Calculated properties

## hydrogen at the coherent interface between copper (111) and bilayer hexagonal BN, one solute atom per 0.66 nm², matched at 1:1 surface cells, rotated by 0°, BN strained by 0.7% and 0.7%
rev-vdW-DF2 results
remark: not checked against measurements; an idealized interface, with no sites tried inside the BN
solute trapping energy at the most stable trap site relative to an interstitial site in bulk Cu, negative if trapped: -0.57 eV

## reaction Rh(EtCp)(chd)* → Rh(chd)* + (EtCp)* on Rh(111) precovered with 10.2 H per nm², 1.57 nm² cell, chd: 1,3-cyclohexadiene
RPBE//rev-vdW-DF2 results
remark: any barrier to entering the layer is left out; DFT didn't follow the whole path; the saddle is mainly another motion than the bond's breaking
TS energy vs. gas-phase reactant: 1.67 eV